K₂GeAs₂ (Ibam), neutral K vacancy, 30 atoms per supercell, pure elements as reference by r2SCAN+D3(BJ) (remark: doubtful: it includes the strain energy of another functional's geometry) → ΔE_f 2.40 eV